{"formula": "HfCl4/In0.5Ga0.5As(110), clean surface", "case": "coverage 0.69 per nm², intact", "xc": "RPBE-D3//r2SCAN+rVV10", "remark": "the same calculation in r2SCAN+rVV10 missed its lab check; the alloy is an ordered stand-in", "adsorption energy (negative if bound) [eV]": -0.94}
{"formula": "wurtzite GaN with Yb on 16.7% of the cation sites", "case": "stress-free, one quasi-random Ga40Yb8N48 cell", "xc": "DFT (r2SCAN)", "remark": "not checked against measurements", "static permittivity perpendicular to c (at fixed strain)": 10.22, "static permittivity along c (at fixed strain)": 11.96}
{"formula": "non-crystalline In–Ga–Zn oxide with [In]:[Ga]:[Zn] = 2:2:1", "case": "O atom (bonded to 2 Ga and 1 Zn; 2.73 Å from the defect) at interstitial H (charge +1; as a hydroxyl; nearest metals In at 2.6 Å, Ga at 2.6 Å, In at 2.7 Å, Ga at 2.7 Å and Ga at 3.0 Å)", "xc": "LAK on r2SCAN geometries", "remark": "such values missed their lab check; a learned potential made the glass", "quadrupole coupling C_Q of ¹⁷O [MHz]": 4.81}
{"formula": "monoclinic HfO2", "sg": "P21/c", "case": "interstitial Fe, charge +1, spin 3/2, about Ci symmetry, nucleus: Hf with 7 O at 2.03 to 2.26 Å, 4.68 Å from the atom with the most spin, mean of 2 alike", "xc": "hybrid DFT (HSE06)", "remark": "hardly checked against measurements for such a metal; the isotropic part lacks core polarization", "principal ¹⁷⁷Hf hyperfine value (smallest in size) [MHz]": 0.58, "principal ¹⁷⁷Hf hyperfine value (middle in size) [MHz]": 0.60, "principal ¹⁷⁷Hf hyperfine value (largest in size) [MHz]": 0.96}
{"formula": "isolated system of one neutral zinc atom and one neutral lead atom", "case": "lowest electronic state found, relative to the separate atoms", "xc": "scalar-relativistic PBE0", "remark": "not checked against measurements; lacks spin-orbit coupling, which matters here", "interaction energy (1.8 Å apart) [eV]": 5.723, "interaction energy (2 Å apart) [eV]": 1.922, "interaction energy (2.2 Å apart) [eV]": 0.261, "interaction energy (2.4 Å apart) [eV]": -0.410}
{"formula": "gaseous OF2⁻", "case": "doublet, much stretched, anion of: oxygen difluoride", "xc": "ωB97X-D3(BJ)", "harmonic wavenumber (mode 1 of 3 in ascending order) [cm-1]": 129, "harmonic wavenumber (mode 2 of 3 in ascending order) [cm-1]": 362, "harmonic wavenumber (mode 3 of 3 in ascending order) [cm-1]": 948}
{"formula": "clean (111) facet of Cu", "case": "reaction [C2H3O2]* + HfI4 → I* + [C2H3O2]HfI3* at a full inhibitor layer of acetic acid (bound by AcOH → C2H3O2* + ½ H2; 6.7 per nm²), less one molecule per cell,, 1.48 nm² cell", "xc": "rev-vdW-DF2//r2SCAN+rVV10", "remark": "not checked against measurements", "reaction energy (from the separated reactants to the adsorbed products) [eV]": -2.36}
{"formula": "O vacancy with added 2 H near the interface of HfO2/SiO2 on Si0.75Ge0.25(001) strained to Si", "case": "0.1 Å into the amorphous SiO2 from interface 1, the upper (001) face of Si0.75Ge0.25 against SiO2", "xc": "hybrid DFT (HSE06)", "remark": "one site in one model; not checked against measurements", "binding energy (positive if bound) relative to 2 separate atoms of interstitial H 6.6 Å into the Si0.75Ge0.25 (Fermi level at the VBM of Si0.75Ge0.25) [eV]": 2.25, "binding energy (positive if bound) relative to 2 separate atoms of interstitial H 6.6 Å into the Si0.75Ge0.25 (Fermi level at mid-gap of Si0.75Ge0.25) [eV]": 3.16, "binding energy (positive if bound) relative to 2 separate atoms of interstitial H 6.6 Å into the Si0.75Ge0.25 (Fermi level at the CBM of Si0.75Ge0.25) [eV]": 2.42}
{"formula": "a-SiO2 surface at a coverage of 4.1 OH/nm²", "case": "band of the Si-O stretch of OH bonded to Si (mixed with the motion of the slab's own bonds; the higher in wavenumber of 2 such; one mode per cell) at the reacting site before the step O-H* + Si(nPr)Cl3 → O-Si(nPr)Cl2* + HCl, 1.5 nm² cell", "xc": "DFT (PBEsol)", "remark": "such values missed their lab check in r2SCAN+rVV10; one small patch, and a learned potential made the glass", "harmonic wavenumber [cm-1]": 944}
{"formula": "lanthanum disilicide (LaSi2)", "sg": "I41/amd, no. 141", "case": "lanthanum vacancy (VLa)", "xc": "PBEsol + dilute-defect thermodynamics", "remark": "the same calculation in r2SCAN missed its lab check on diffusion in compounds", "effective (Arrhenius) formation energy at 300 °C (stoichiometric crystal) [eV]": 0.91, "effective (Arrhenius) formation energy at 300 °C (0.2 at.% excess La) [eV]": 2.97, "effective (Arrhenius) formation energy at 300 °C (0.2 at.% excess Si) [eV]": 0.14}
{"formula": "In-Zn-O in the amorphous phase (In:Zn at. ratio 5:1)", "case": "Zn atom (bonded to 5 O; 2.87 Å from the defect) at an O vacancy holding one H (charge +1; as H on metal; the missing O was bonded to 4 In; nearest metals In at 2.2 Å, In at 2.3 Å, In at 2.5 Å, In at 2.7 Å and Zn at 2.9 Å)", "xc": "HSE06 on r2SCAN geometries", "remark": "such values missed their lab check; a learned potential made the glass; the sign means little, as η is near 1", "quadrupole coupling C_Q of ⁶⁷Zn [MHz]": 25.1}
{"formula": "the reaction CO2* → CO* + O* on Ir(211)", "xc": "rev-vdW-DF2", "C-O distance in the transition state (breaking bond) [Å]": 1.68, "magnitude of the transition state's imaginary frequency (rigid slab) [cm-1]": 374, "net Bader charge on the adsorbate in the transition state [e]": -0.72, "zero-point correction to the forward barrier [eV]": -0.03}
{"formula": "InGaZnO4 in the amorphous phase", "case": "In atom (bonded to 5 O; 3.43 Å from the defect) at an O vacancy (charge 0; the missing O was bonded to 2 Ga and 1 Zn; nearest metals Ga at 1.3 Å, Zn at 1.9 Å, Ga at 2.5 Å, Ga at 3.1 Å and Zn at 3.4 Å)", "xc": "DFT (r2SCAN)", "remark": "such values missed their lab check, which had only other elements; a learned potential made the glass", "quadrupole coupling C_Q of ¹¹⁵In [MHz]": 155, "field-gradient asymmetry η": 0.45}
{"formula": "breakup of surface-bound SiHF into surface-bound SiH and F fragments on (021)-oriented, Si-terminated C49 TiSi2 (crystal axes chosen so that a < c < b)", "xc": "harmonic transition-state theory on RPBE//rev-vdW-DF2", "log10 of the forward rate constant in s⁻¹ (200 °C)": 5.9, "log10 of the forward rate constant in s⁻¹ (300 °C)": 7.1, "log10 of the forward rate constant in s⁻¹ (400 °C)": 7.9, "log10 of the backward rate constant in s⁻¹ (300 °C, per site at unit coverages)": 6.0}
{"formula": "an isolated pair of neutral P and Br atoms", "case": "lowest electronic state found, relative to the separate atoms", "xc": "scalar-relativistic PBE0", "remark": "not checked against measurements", "interaction energy (0.2 Å apart) [eV]": 9869.3, "interaction energy (0.25 Å apart) [eV]": 6109.4, "interaction energy (0.3 Å apart) [eV]": 3962.5, "interaction energy (0.35 Å apart) [eV]": 2699.5, "interaction energy (0.4 Å apart) [eV]": 1925.4, "interaction energy (0.45 Å apart) [eV]": 1424.4}
{"formula": "gas-phase reaction W(OtBu)5 → W(OtBu)4 + OtBu", "xc": "r2SCAN-D4//PBE0-D3(BJ)", "remark": "not checked against measurements", "bond dissociation enthalpy at 298 K [kJ/mol]": 278.8}
{"formula": "hydrogen-free silicon oxycarbide glass with 9 atomic percent carbon (simulated as Si42C10O64)", "case": "one CO molecule, at one cell's bottleneck, in a ring of 12 Si, 1 C and 11 O atoms, centred 2.84 Å from the nearest atom of the undisturbed glass, closest contact C to O 2.85 Å", "xc": "r2SCAN+rVV10", "remark": "the glass is a bond-switching model; for the intact gas, which may also react with the glass", "length of the hop over the barrier [Å]": 5.9, "largest net move of an atom of the glass in the hop over the barrier [Å]": 0.0, "barrier of that single hop from its shallower side (at coarser settings) [eV]": 0.11, "barrier of that single hop from its deeper side (at coarser settings) [eV]": 0.18}
{"formula": "(Zn, Hf)-codoped w-Al0.67Sc0.33N with Zn on 2.08% and Hf on 2.08% of cation sites", "case": "stress-free, one quasi-random Al30Sc16HfZnN48 cell", "xc": "DFT (PBEsol)", "remark": "the same calculation in r2SCAN+rVV10 missed its lab check", "electromechanical coupling kt² [%]": 25.6}
{"formula": "V_O with 2 added H near the a-HfO2/a-In2O3 interface", "case": "5.4 Å into the amorphous HfO2 from interface 1", "xc": "HISS", "remark": "one site in one model; a metastable level in HSE06; the same calculation in HSE06 missed its lab check", "transition level above valence band of amorphous In2O3 (+1/0) [eV]": 1.88}
{"formula": "aqueous reaction with reactants H2O2 and SiF2(OH)(SiH3) and products H2O and SiF2(OH)(OSiH3)", "case": "undissociated molecules at 1 mol/L in pure water, no explicit solvent", "xc": "ωB97M-V/SMD//B3LYP-D4", "remark": "checked against only a few measurements", "Gibbs energy of reaction at 25 °C [kJ/mol]": -538.1, "electronic energy of reaction [kJ/mol]": -557.4}
{"formula": "polar orthorhombic (Pca21) Hf0.5Zr0.5O2 with Ga on 12.5% of the cation sites and compensating vacancies on 3.12% of the O sites", "case": "stress-free, one quasi-random Hf14Zr14Ga4O62 cell", "xc": "DFT (PBEsol)", "remark": "not checked against measurements", "Hill bulk modulus [GPa]": 185, "Hill shear modulus [GPa]": 80}
{"formula": "isolated system of one neutral fluorine atom and one neutral indium atom", "case": "lowest electronic state found, relative to the separate atoms", "xc": "scalar-relativistic r2SCAN", "remark": "not checked against measurements", "interaction energy (0.5 Å apart) [eV]": 884.0, "interaction energy (0.6 Å apart) [eV]": 493.0, "interaction energy (0.7 Å apart) [eV]": 289.3, "interaction energy (0.8 Å apart) [eV]": 176.8, "interaction energy (0.9 Å apart) [eV]": 111.3, "interaction energy (1 Å apart) [eV]": 70.69}
{"formula": "monoclinic ZrO2", "sg": "P21/c", "case": "Rh on Zr's site, net spin 1 μB at charge -2 and 0 μB at charge -3", "xc": "DFT (r2SCAN)", "remark": "one charge is never the lowest (negative U)", "mass-weighted displacement ΔQ between the charge states (-2/-3) [amu^½ Å]": 2.32, "largest displacement of an atom between the charge states (-2/-3) [Å]": 0.22}
{"formula": "N_O defect in a-Ga-Zn-O (Ga/Zn = 1/1)", "case": "at an O site originally bonded to Ga at 1.89 Å, Zn at 1.94 Å, Zn at 1.97 Å, Zn at 2.05 Å, Fermi level at the conduction band minimum, against ½N2 and ½O2", "xc": "DFT (r2SCAN)", "remark": "a learned potential made the glass; not checked against measurements, and a related check on crystals missed; a single hole may be bound too weakly; one site in one model", "formation energy (charge 0) [eV]": 4.53}
{"formula": "wurtzite GaN with B on 4.17% of the cation sites", "case": "(0001) film at -2% biaxial strain, one quasi-random Ga46B2N48 cell", "xc": "HSE06 on r2SCAN+rVV10 geometries", "remark": "this method missed its lab check", "computed band gap (counting any defect levels) [eV]": 3.46}
{"formula": "polar orthorhombic (Pca21) HfO2 with Mg on 3.12% of the cation sites and compensating vacancies on 1.56% of the O sites", "case": "(001) film at -2% biaxial strain, one quasi-random Hf31MgO63 cell, lowest unconstrained path found for polarization reversal in 32 formula units", "xc": "r2SCAN+rVV10", "remark": "not checked against measurements; the path passes a structure below both polar states", "switching barrier [meV per formula unit]": 30.5}
{"formula": "Si3Ge in the P-4m2 structure with 0.694% substitution of Si by P (dopant density 2.5×10²⁰ cm⁻³)", "case": "ordered alloy, periodic array of neutral dopants, site beside 4 Si, at the undoped r2SCAN lattice, site symmetry -42m, no spin-orbit coupling", "xc": "DFT (r2SCAN)", "remark": "not checked against measurements; another form is close in energy, and other methods may prefer it", "energy of the conduction valley at 0.33 of the way from Γ to Z relative to the band edge (undoped host) [eV]": 0.189, "change on doping in the energy of the conduction valley at 0.33 of the way from Γ to Z relative to the band edge [eV]": -0.018}
{"formula": "dissociative electron attachment to gas-phase S(O)H2 yielding O⁻ and H2S", "xc": "B2GP-PLYP-D3(BJ)//ωB97X-D3(BJ)", "remark": "not checked against measurements", "thermochemical threshold energy at 0 K [eV]": 1.30}
{"formula": "perovskite LaLuO3", "case": "(001) film at -3% biaxial strain, space group P21/m", "xc": "HSE06 on r2SCAN+rVV10 geometries", "remark": "not checked against measurements; 4f levels left out", "computed band gap [eV]": 6.48}
{"formula": "SiGe (F-43m) with Al replacing 1.56% of the Si atoms (3.7×10²⁰ cm⁻³)", "case": "ordered alloy, periodic array of neutral dopants, at the undoped r2SCAN lattice, no spin-orbit coupling", "xc": "TASK on r2SCAN geometries", "remark": "not checked against measurements", "number of free holes per dopant": 1}
{"formula": "non-crystalline In–Ga–Zn oxide with [In]:[Ga]:[Zn] = 4:2:3", "case": "In atom (bonded to 5 O; 3.85 Å from the defect) at interstitial H (charge -1; as H on metal; nearest metals In at 1.9 Å, In at 2.1 Å, In at 3.0 Å, Zn at 3.3 Å and Ga at 3.6 Å)", "xc": "HSE06 on r2SCAN geometries", "remark": "such values missed their lab check, which had only other elements; a learned potential made the glass; usually not the lowest form at this charge; the sign means little, as η is near 1", "quadrupole coupling C_Q of ¹¹⁵In [MHz]": 90}
{"formula": "SiO2 on Si3N4 (model 2)", "case": "N atom (bonded to 2 Si at 1.66 to 1.68 Å with an angle of 88°; 0.0 Å from the defect's centre; 1.3 Å into the amorphous Si3N4 from the interface) at an N dangling bond (backed by two Si) (charge -1; 1.3 Å into the amorphous Si3N4 from the interface) in a stack", "xc": "HSE06 ΔSCF", "remark": "atoms' shifts narrowly missed their lab check; one small model of the interface", "core-level N 1s binding-energy shift (relative to the mean line inside the amorphous Si3N4 without the defect) [eV]": -2.21}